Calculated properties

Si, Ta interstitial (Taᵢ), charge 0, spin 1/2, about C3v symmetry, nucleus: Si with 4 Si at 2.32 to 2.35 Å, 4.84 Å from the atom with the most spin
functional: HSE06
remark: sensitive to the k-mesh; the isotropic part lacks core polarization
smallest-magnitude principal value of the ²⁹Si hyperfine tensor: -51.0 MHz
²⁹Si A-tensor principal component of second-largest magnitude: -51.0 MHz
largest-magnitude principal value of the ²⁹Si hyperfine tensor: -64.4 MHz